DFT results

Q: What does r²SCAN give for (10-10) cleavage through a layer of substitutional Si on Ta sites in NTa (No. 187) (WC structure type, 2.95 Si/nm² = 1 per 4 primitive 2D cells, no net cell charge, interplanar spacing at the cut 1.70 Å, terminations N and Ta on the two faces) (remark: not checked against measurements; r2SCAN probably overstates the clean faces' magnetism)?
A: The change in rigid work of separation per Si atom relative to the pure crystal is -3.67 eV, the maximum traction under rigid separation is 44.7 GPa and the relative change in cohesive strength (peak traction) vs. the pure crystal is -28.9 %.

Q: What does PBEsol on rescaled r2SCAN geometries give for (10-10) cleavage through a layer of substitutional Si on N sites in AlN (No. 186) (wurtzite-type, 1 Si per 4 planar primitive cells (1.62 at./nm²), electrically neutral cell, fracture through the 1.79 Å gap between atomic planes, Al and N in the outermost layer of each face) (remark: not checked against measurements)?
A: The change in rigid work of separation per Si atom relative to the pure crystal is -2.98 eV, the ideal cleavage strength (rigid separation, estimated at the opening where the r2SCAN stress peaks) is 37.7 GPa and the relative change in peak traction compared with the pure crystal, estimated at the r2SCAN peak opening is -10.5 %.